{"compound": "orthorhombic MgZnO2 (Pmc2₁) doped with Zr at 3.12% of the Mg sites, i.e. 6.6×10²⁰ Zr per cm³", "system": "long-range-ordered alloy, regularly spaced neutral dopants, constrained to the pristine r2SCAN cell, no SO coupling", "method": "LAK on r2SCAN geometries", "remark": "not checked against measurements", "Fermi energy measured from the bottom of the conduction band [eV]": 1.076}
{"compound": "beta-Ga2O3", "system": "Fe incorporated on the Ga sublattice complexed with Zn incorporated on the Ga sublattice (Fe_Ga–Zn_Ga), charge 0, spin 2, on the Ga site with 4 O at a mean 1.84 Å and the Ga site with 6 O at a mean 2.00 Å, about C1 symmetry, nucleus: Ga with 6 O at 1.92 to 2.06 Å, 3.07 Å from the atom with the most spin", "method": "HSE", "remark": "the isotropic part lacks core polarization", "⁶⁹Ga principal hyperfine coupling constant (smallest in magnitude) [MHz]": 9.08, "middle principal value of A(⁶⁹Ga) by magnitude [MHz]": 9.15, "principal value of A(⁶⁹Ga) with the greatest magnitude [MHz]": 12.5}
{"compound": "amorphous Na2Si2O5", "system": "one Ar atom", "method": "rev-vdW-DF2 on r2SCAN+rVV10 geometries", "remark": "not checked against measurements; a learned potential made the glass", "median activation energy of permeability for 5 model cells (peak of the lowest-barrier path across the glass, gas-phase reference) [eV]": 1.85, "median Ea for diffusion (highest transition state on the easiest route through the glass vs. the most stable site, n = 5 cells) [eV]": 1.53}
{"compound": "TiN(111) terminated by a full NH layer at the next N lattice sites", "system": "reaction N-H* + Ta(NMe2)5 → N-Ta(NMe2)4* + HNMe2 (first ligand exchange), lateral cell area of 0.93 nm²", "method": "rev-vdW-DF2//r2SCAN+rVV10", "remark": "r2SCAN+rVV10 missed its lab check on barriers; crowded by its periodic images; includes a rearrangement after desorption; the path was followed in a higher electronic state", "overall kinetic barrier for reaction and desorption (largest cumulative climb between any state and a later one) [eV]": 2.02}
{"compound": "amorphous Ga-Zn oxide (Ga:Zn = 5:1)", "system": "O atom (bonded to 2 Ga and 1 Zn; 2.92 Å from the defect) at an O vacancy holding one H (charge +1; as H on metal; the missing O was bonded to 3 Ga; nearest metals Ga at 1.7 Å, Ga at 2.7 Å, Ga at 2.8 Å, Ga at 3.1 Å and Ga at 3.4 Å)", "method": "r²SCAN", "remark": "such values missed their lab check; a learned potential made the glass; the sign means little, as η is near 1", "¹⁷O quadrupolar coupling constant C_Q [MHz]": 5.45, "quadrupolar asymmetry": 0.95}
{"compound": "monoclinic HfO2", "system": "Al incorporated on the Hf sublattice complexed with Al incorporated on the Hf sublattice (Al_Hf–Al_Hf), spin magnetic moments of 1 and 0 μB in charge states -1 and -2, respectively, metastable in charge state -1", "method": "HSE", "remark": "one charge is never the lowest (negative U); from an extrapolated curve; such values missed their lab check", "lattice relaxation energy in charge state -1, starting from the relaxed structure of charge state -2 [eV]": 1.14, "Huang–Rhys factor in charge state -1, starting from the geometry of charge state -2": 30}
{"compound": "stepped 4H-SiC(0001) surface with bilayer steps, H-terminated except at the reaction site", "system": "reaction B(CH3)3(g) → B(CH3)2* + CH3* (dissociative adsorption; B(CH3)2 goes to the C atom and CH3 to the Si atom) at an atom of a step's edge and the lower terrace's nearest (bare C and bare Si), lateral cell area of 2.62 nm²", "method": "r2SCAN+rVV10", "ZPE contribution to the adsorption energy of the precursor state before reaction [eV]": -0.01, "change in zero-point energy from the separated reactants to the product [eV]": 0.04}
{"compound": "adsorbed CH3Br on Si–Ti-terminated C54-TiSi2(131) (lattice constants ordered a < b < c)", "method": "RPBE//rev-vdW-DF2", "remark": "the same calculation in rev-vdW-DF2 missed its lab check", "adsorption energy (negative values indicate binding) [eV]": -0.40, "E_form (ref. CH4(g), HBr(g), H2(g)) [eV]": 0.44}
{"compound": "cuprite Cu2O", "system": "N incorporated on the O sublattice complexed with an O vacancy defect (N_O–v_O), charge 0, Cs but nearly C2v symmetry, local vibrational mode: the 3rd highest of 3", "method": "RPBE at r2SCAN's lattice", "remark": "its lab check passed, but had no case like this; may lie within the host's longitudinal optical band", "harmonic wavenumber [1/cm]": 666}
{"compound": "reaction Co(EtCp)2* → Co(cyclo[C(CHCH3)CHCHCHCH])(EtCp)* + H* on Co/Si-terminated CoSi2(110)", "method": "harmonic transition-state theory on r2SCAN+rVV10//rev-vdW-DF2", "remark": "the same calculation in rev-vdW-DF2 missed its lab check on barriers", "log₁₀ of the forward rate constant kf (s⁻¹) at 200 °C": 3.9, "log₁₀ of the forward rate constant kf (s⁻¹) at 300 °C": 5.4, "log₁₀ of the forward rate constant kf (s⁻¹) at 400 °C": 6.4, "log₁₀(k_−1/s⁻¹), reverse step, per site with θ = 1 for each reacting adsorbate, T = 300 °C": 4.9, "log10 of the reactive sticking probability at 300 °C": -0.1}
{"compound": "CTa2", "space_group": "P-3m1", "system": "vacancy-mediated Ti diffusion, occupying the Ta lattice site, associated with a missing Ta atom", "method": "r²SCAN", "Ti magnetic moment at the saddle point [μB]": 0, "saddle-point relaxation volume [Å3]": -4.0, "d_min(Ti-C) at the TS [angstrom]": 2.10}
{"compound": "*Mo(CH2CHCHCH2)3 → *Mo(CH2CHCHCH2)2(CH2CHCCH2) + *H on NH*-precovered Mo(110), 9.1 NH* nm⁻²", "system": "lateral cell area: 1.75 nm²", "method": "rev-vdW-DF2", "remark": "the layer has a lower arrangement that the search missed", "C-H bond length in the transition state (breaking bond) [angstrom]": 1.55, "abs(ν_imag) at the TS, rigid slab [1/cm]": 1113, "total net Bader charge of the adsorbed species in the TS geometry [e]": -1.28, "ZPE correction to the forward barrier [eV]": -0.17}
{"compound": "additional antimony atom in the amorphous La2O3 matrix", "system": "q = +5, midgap Fermi level, mean over the most stable site in each supercell", "method": "DD-PBE0 on r2SCAN geometries", "remark": "not checked against measurements; a learned potential made the glass; charge or spin leaves the guest in some cells; an electronic state is unsure; the glass settled further in some cells; this method may prefer other sites", "solution energy (atomic Sb reference) [eV]": -1.21}
{"compound": "single Pt adatom on the Au(100) surface", "method": "r2SCAN+rVV10", "remark": "this method missed its lab check on metal adatoms", "ΔE_ads from the free atom (negative = exothermic) [eV]": -4.899}
{"compound": "isolated Si adatom on a 1T-ZrS2 monolayer", "method": "rev-vdW-DF2", "remark": "the same calculation in r2SCAN+rVV10 missed its lab check on barriers", "hopping barrier along the easiest diffusion direction [eV]": 0.529}
{"compound": "Si3Ge (space group P-4m2) in which N replaces 1.56% of the Ge atoms (1.9×10²⁰ cm⁻³)", "system": "ordered alloy, periodic neutral dopants, undoped r2SCAN lattice, site symmetry m, no SOC", "method": "LAK on r2SCAN geometries", "remark": "not checked against measurements; another form is close in energy, and other methods may prefer it", "spin magnetic moment per dopant atom [μB]": 1, "local spin moment m_N [μB]": 0.06, "magnetic moment on the nearest neighbors of N [μB]": 0.26}
{"compound": "Al on Si's site near the interface of SiO2 on the polar faces of Al0.25Ga0.75N", "system": "1.3 Å into the amorphous SiO2 from interface 2, the N face, (000-1), of Al0.25Ga0.75N against SiO2, at a site bonded to 1 N + 3 O", "method": "HISS", "remark": "one site in one model; involves a charge at which the stack's own anions bond to each other; the same calculation in HSE06 missed its lab check", "trap energy ET − EV for the +1/0 transition, with respect to the Al0.25Ga0.75N valence band [eV]": 1.22}
{"compound": "amorphous In-Ga-Zn oxide (In:Ga:Zn = 3:2:1)", "system": "O atom (bonded to 1 In, 1 Ga and 1 Zn; to 2 In, 1 Ga and 1 Zn without the defect; 3.78 Å from the defect) at an O vacancy (charge 0; the missing O was bonded to 3 In and 1 Zn; nearest metals In at 1.9 Å, Zn at 1.9 Å, In at 2.1 Å, In at 3.2 Å and Zn at 3.5 Å)", "method": "HSE06 on r2SCAN geometries", "remark": "such values missed their lab check; a learned potential made the glass; it may ionize in a larger cell", "¹⁷O quadrupolar coupling constant C_Q [MHz]": 4.59}
{"compound": "monoclinic O2Zr", "space_group": "P2_1/c", "system": "N interstitial (N_i), spin-polarized, total moment 1 μB at charge state -2 and 0 μB at charge state -3", "method": "HSE", "remark": "one charge is never the lowest (negative U); the carrier changes its orbital on the way; such barriers missed their lab check, and real ones can be far lower", "classical barrier to electron trapping by the defect in charge state -2, from configuration-coordinate curves [eV]": 0.13, "ΔEb for e⁻ capture (Marcus), initial charge state -2 [eV]": 0.06}
{"compound": "Al", "space_group": "Fm-3m", "system": "Ag randomly substituted for Al, 5.8 defects per 100 lattice sites", "method": "LDA on PBEsol geometries", "density of states at the Fermi level [states/(eV atom)]": 0.38}
{"compound": "amorphous oxide of In and Ga in the atomic ratio 3:1", "system": "O atom (bonded to 4 In; 3.24 Å from the defect) at an O vacancy holding one H (charge -1; as H on metal; the missing O was bonded to 3 In and 1 Ga; nearest metals Ga at 1.7 Å, In at 1.9 Å, In at 2.4 Å, In at 2.5 Å and In at 3.6 Å)", "method": "LAK on r2SCAN geometries", "remark": "such values missed their lab check; a learned potential made the glass; it may ionize in a larger cell; metals trap two of the electrons, and in HSE06 such forms are almost never as stable as charge +1", "¹⁷O quadrupolar coupling constant C_Q [MHz]": -2.05}
{"compound": "aqueous reaction of HF with SiF3–NHSiF3 (a molecular model of silicon nitride) to cleave the Si–N linkage", "system": "microsolvated by 3 extra waters, 1 mol/L etchant, associative route", "method": "r2SCAN-D4/SMD//B3LYP-D4", "remark": "this method missed its lab check", "G(reactant complex) − G(separated reactants) at 25 °C [kJ mol⁻¹]": 17.5, "ΔG(separated reactants → TS1) for Si-F formation with 2 H transfers at 25 °C [kJ mol⁻¹]": 20.5, "relative free energy ΔG of the adduct IM1 at 25 °C (separated reactants taken as zero) [kJ mol⁻¹]": -27.7, "free energy of the second transition state (formation of the Si–O bond) relative to the isolated reactants at 25 °C [kJ mol⁻¹]": 3.1, "relative free energy at 25 °C of the adduct formed as the second intermediate, with the sum of the isolated reactants set to zero [kJ mol⁻¹]": 2.3, "G_rel of the 3rd intermediate (adduct, T = 25 °C, zero at isolated reactants) [kJ mol⁻¹]": -42.8}
{"compound": "H2* → 2 H* on F-precovered Ru(0001) (11.8 F/nm²)", "system": "lateral cell area: 1.02 nm²", "method": "r2SCAN+rVV10//rev-vdW-DF2", "remark": "not checked against measurements", "energy change of the surface reaction, each species adsorbed on its own [eV]": 0.13}
{"compound": "amorphous In-Zn oxide (In:Zn = 2:1)", "system": "Zn atom (bonded to 4 O at 1.91 to 2.14 Å), defect-free, quenched sample 8", "method": "LAK on r2SCAN geometries", "remark": "such values missed their lab check; a learned potential made the glass", "nuclear quadrupole coupling constant C_Q of ⁶⁷Zn [MHz]": 23.3}
{"compound": "bixbyite In2O3", "space_group": "Ia-3", "system": "Be incorporated on the In sublattice (Be_In), charge +1, spin 1, on the In site with 6 O at a mean 2.19 Å, about C1 symmetry, nucleus: In with 6 O at 2.11 to 2.25 Å, 2.25 Å from the atom with the most spin", "method": "r2SCAN on HSE06 geometries", "remark": "a lower, rearranged state exists", "CQ(¹¹⁵In) [MHz]": 145, "site spin magnetisation (Voronoi-cell integration) [electrons]": -0.005}
{"compound": "amorphous SiO2 with 4.1 F atoms/nm²", "system": "C atom (bonded to 3 H and N; C-N 1.49 Å) of intact adsorbed Hf(NEtMe)4, adsorbate coverage of 0.69 per nm²", "method": "r2SCAN+rVV10", "remark": "one small patch, and a learned potential made the glass; the surface is metastable, as it has a lower form", "d(C–H) [angstrom]": 1.09, "vertical position with respect to the top non-H surface atom prior to adsorption [angstrom]": 0.6}
{"compound": "RuO2", "space_group": "P42/mnm", "system": "rutile-type structure, in tension along [100], other stresses relaxed", "method": "r²SCAN", "remark": "run without spin, though a magnetic state lies lower at the highest stress", "transverse strain ε⊥ orthogonal to [010] and the load under an applied tensile strain of 15% [%]": -1.3}
{"compound": "SiO2 on the polar faces of 4H-SiC (model 3)", "system": "C atom (bonded to 4 Si at 1.87 to 1.89 Å; 4.9 Å from the defect's centre; 3.9 Å into the 4H-SiC from the interface at the Si face (0001) of 4H-SiC) at interstitial H (charge -1; 7.0 Å into the 4H-SiC from the interface at the C face (000-1) of 4H-SiC) in a stack", "method": "PBEsol ΔSCF on HSE06 geometries", "remark": "atoms' shifts narrowly missed their lab check; one small model of the interface", "C 1s XPS chemical shift from the mean binding energy in the defect-free 4H-SiC interior [eV]": -0.39, "initial-state component of the C 1s binding-energy shift, referenced to the average peak position inside pristine 4H-SiC [eV]": -0.42, "final-state contribution to the C 1s core-level shift relative to the mean line inside defect-free 4H-SiC [eV]": 0.03}
{"compound": "short-circuited Mo(110)/Pca2_1-HfO2(001)/Mo(110) heterostructure", "system": "8 cation planes thick, bcc Mo strained to fit the film, abrupt single-domain model, polarization counted from cubic fluorite, with 1/2 O removed for each outermost cation at its top interface", "method": "LDA on r2SCAN+rVV10 geometries", "remark": "not checked against measurements", "change in mean electron barrier of both interfaces on polarization reversal (Pup − P_down) [eV]": -0.65, "[E(P↑) − E(P↓)]/A [J/m²]": 0.21}
{"compound": "Ta(110) clean surface", "system": "reaction SiH2Cl2 → SiH2Cl* + Cl* (dissociative adsorption), lateral cell area of 1.23 nm²", "method": "r2SCAN+rVV10", "remark": "this method missed its lab check on barriers; no saddle was found", "ΔE‡ (from the start of the path) [eV]": 0.00}
{"compound": "a Si dangling bond (backed by one Ge, one O and one Si) near the interface of HfO2/SiO2 on Si0.5Ge0.5(001) strained to Si", "system": "0.7 Å into the Si0.5Ge0.5 from interface 1, the upper (001) face of Si0.5Ge0.5 against SiO2, total charge 0, reaction: among the atoms of Si• + H2S, a step that breaks Ge-Si, Hf-S and S-H and forms Si-H and Si-S", "method": "r2SCAN + harmonic transition-state theory", "remark": "one path at one site in one model; a more direct path may be much lower; only H's modes are counted, with one too many at the saddle; no tunnelling; not checked against measurements", "forward H/D kinetic isotope effect at 125 °C": 2.1, "forward H/D kinetic isotope effect at 400 °C": 1.4, "kinetic isotope effect on the reverse rate constant, kH/kD, at 125 °C": 1.8, "kinetic isotope effect on the reverse rate constant, kH/kD, at 400 °C": 1.3}
{"compound": "a Ga vacancy near the interface of Al2O3 on Ga-terminated GaAs(001)", "system": "3.2 Å into the GaAs from interface 1, the upper cation-terminated (001) face of GaAs against Al2O3, at a site bonded to 4 As", "method": "HISS", "remark": "one site in one model; includes a wider rearrangement of the stack; the defect moves or rebonds away from this site; not converged with the cell's size; the same calculation in HSE06 missed its lab check", "effective electron correlation energy, U_eff, of the defect in charge state +2 [eV]": -0.12, "effective electron correlation energy, U_eff, of the defect in charge state +1 [eV]": 1.10, "effective electron correlation energy, U_eff, of the defect in charge state 0 [eV]": -0.32}